[rev-vdW-DF2] solid Cu4(C6H15SSi)4 (C6H15SSi has SMILES CC(C)(C)[Si](C)(C)[S-]), molecular crystal, space group P-1, 2 formula units per primitive cell: average copper–sulfur bond length = 2.170 Å, mean bridged Cu-Cu distance = 2.695 Å, shortest intermolecular sulfur–hydrogen contact distance = 2.78 Å, shortest intermolecular carbon–hydrogen contact distance = 2.72 Å, min. intermol. H-H dist. = 2.24 Å, min. intermol. Cu-Cu dist. = 2.86 Å